Simulation summary

HSE03 predicts that the (110) surface of MnCo5 (P4/mmm) (6.9 Å film) has a work function of 4.1 eV. DFT (r2SCAN) predicts that the (10-10) surface of Sr6ZnBi2 (P-62m) (15.3 Å film) has a work function of 2.5 eV. DFT-PBEsol gives an ErAu$_{4}$(110) slab (I4/m) (9.4 Å film) a work function of 4.9 eV. DFT (LDA) gives UFe2CSi (100) (Cmcm) (7.3 Å film) a work function of 4.6 eV. r2SCAN+D3(BJ) gives a Cu(0001) slab (R-3m) (12.4 Å film) (remark: doubtful: the k-mesh, or the interpolation on it, may be too coarse) a work function of 5.0 eV. As measured, Cu (phase not stated) has a work function of 4.65 eV (clean surface in vacuum). DFT (LDA) gives the (11-20) surface of PtPd (P-6m2) (9.5 Å film) a work function of 5.4 eV. DFT-PBEsol gives a SrAu$_{2}$Ga(10-10) slab (P6$_{3}$/mmc) (11.7 Å film) a work function of 3.5 eV. DFT-PBEsol gives a Zr$_{2}$PtGe$_{2}$(100) slab (P4/mbm) (9.8 Å film) a work function of 3.6 eV. hybrid DFT (HSE06) predicts that a (10-10)-oriented film of ScPtSn (about 8 Å thick, with Ni for the outermost Pt) has a work function of 4.7 eV. r2SCAN+rVV10 predicts that the (110) surface of MoRu2Ni2 (I4mm) (3.7 Å film) has a work function of 4.8 eV. SG4 predicts that the (001) surface of BaAg4Zn4 (I4/m) (9.1 Å film) has a work function of 4.1 eV. hybrid DFT (HSE06) predicts that a sheet of TaMo3S4Se4 (remark: doubtful) has a work function of 5.7 eV. DFT (r2SCAN) predicts that a Sc$_{4}$TiIr$_{5}$(110) slab (P4/mmm) (8.7 Å film) has a work function of 4.2 eV. WC predicts that an Ag$_{2}$GaAl$_{6}$(100) slab (C2/m) (8.5 Å film) has a work function of 4.1 eV. vdW-DF-cx gives the (11-20) surface of NbRuGe (P-6m2) (10.6 Å film) a work function of 4.6 eV. HISS predicts that a (11-20)-oriented film of AgCu$_{2}$ (about 8 Å thick ({211} on the underlying cubic axes), with Al for the outermost Ag) (remark: doubtful) has a work function of 4.3 eV. r2SCAN+rVV10 predicts that a CoCu$_{3}$Al$_{4}$(110) slab (P4/mmm) (4.1 Å film) has a work function of 4.7 eV. HISS+SOC gives an ordered YPt$_{2}$In$_{0.5}$Ga$_{0.5}$(10-10) slab (P-3m1) (7.7 Å film) a work function of 3.9 eV. DFT-PBEsol gives a (100) film of SrPdAuAs2 (about 9 Å thick (on the ordered crystal's own axes), with Cd for the outermost Au) a work function of 3.9 eV. DFT-PBEsol gives the (11-20) surface of GaAl5 (P-6m2) (5.7 Å film) a work function of 4.0 eV. DFT (r2SCAN) gives the (11-20) surface of BaCaAg2Zn2 (P-3m1) (4.7 Å film) a work function of 3.2 eV. DFT (r2SCAN) gives a TiV$_{2}$Ru(110) slab (F-43m) (6.4 Å film) a work function of 4.6 eV. BEEF-vdW gives an ordered CaSnAs$_{0.5}$P$_{0.5}$(110) slab (P4mm) (5.9 Å film) a work function of 4.1 eV. rVV10 predicts that the (100) surface of CaNiAsN (P4/nmm) (7.3 Å film) has a work function of 3.4 eV.